DFT results

At the r2SCAN+rVV10//rev-vdW-DF2 level, CuI* → Cu* + I*, θ-CuAl2(001), Al-terminated, 21.9 Cu·nm⁻² pre-adsorbed (1.46 nm² cell) (remark: the same calculation in rev-vdW-DF2 missed its lab check on clean surfaces' barriers; the surface itself rearranges; the layer rearranges into a lower form than its reference; the layer has a lower arrangement that the search missed; the barrier may be far too high, as the path may not begin at the reactant's lowest pose; counts from the reactant's rearranged layer; the top may be too high, as its layer is in a higher form than the reactant's; the layer is metastable; the products may have a lower form, or attract; the top lies below the separated reactants or products) shows an activation barrier for the back reaction starting from separately adsorbed products of -0.30 eV. According to HSE06 on r2SCAN geometries, an O atom (bonded to 2 In and 2 Zn; 3.25 Å from the defect) at an O vacancy (charge +2; the missing O was bonded to 4 Zn; nearest metals Zn at 2.0 Å, Zn at 2.1 Å, Zn at 2.1 Å, Zn at 2.3 Å and Ga at 3.3 Å) in In-Ga-Zn oxide (amorphous, 5:1:6 metal atomic ratio) (remark: such values missed their lab check; a learned potential made the glass) has a nuclear quadrupole coupling constant C_Q of ¹⁷O of 1.14 MHz.